Calculated properties

formula  space group  functional  result
tetragonal CuLa2N2F2  No. 139  r2SCAN  ε′(633 nm) 2.0; imaginary part of the relative permittivity at 633 nm 1.5
tetragonal ZnMnSc2C  No. 123  r2SCAN  imaginary part of the dielectric constant due to interband transitions at 3 eV 11; imaginary part of the dielectric constant due to interband transitions at 5 eV 7.0
tetragonal OsCoKP2  No. 119  r2SCAN  reflectivity (450 nm) 43 %; reflectivity (550 nm) 45 %; reflectivity (633 nm) 41 %; reflectivity (650 nm) 42 %
cubic InPdLa4  No. 216  r2SCAN  saturation magnetization 0.067 T; spin polarisation P(EF) 18 %